We ran HLE17 on Al5 Ni1 (space group P4/mmm) and found that its density of electronic states g(E) within roughly 0.2 eV on either side of the Fermi level is 0.383 states/eV per atom.